Calculated properties

1. Cs₂PuB₂O₇ in C2/c: r2SCAN meta-GGA site moments (Pu) 1.72 μB